Simulation summary

Formula & System & Functional & Remark & Weakest principal silicon-29 hyperfine coupling [MHz] & ²⁹Si principal hyperfine coupling constant (intermediate in magnitude) [MHz] & ²⁹Si HF tensor principal value Aii (largest in magnitude) [MHz] \\
\hline
4H-SiC & As on the Si site neighboring Cl on the C site, 4H polytype, charge -1, spin 1/2, on the hexagonal site of C and the hexagonal site of Si, about C1 symmetry, nucleus: Si with 4 C at 1.88 to 1.89 Å, 2.67 Å from the atom with the most spin & HSE06 & the isotropic part lacks core polarization & -25.8 & -26.1 & -30.1 \\